NiCo2Fe (Pm-3m) by r²SCAN -> largest atomic moment 2.98 μB, magnetisation 1.91 T, size of the spin polarisation at Fermi level 61 %, lead of parallel spins over the best other order 151 meV per magnetic atom
CoF3 (Ibam) by a study of an altermagnet's splitting in HSE06 (with r²SCAN+U's k-mesh correction) -> mean altermagnetic splitting in HSE06 0.075 eV